Within PBE+D3, MgAl7 (P-6m2) (remark: doubtful) is found to have an enthalpy of mixing ΔH$_{mix}$ with respect to pure P63/mmc magnesium and P63/mmc aluminum of 3.327 meV atom⁻¹.